compound; space group; method; formation energy [eV per atom]
CuSi3P4; I-42m; r²SCAN; -0.17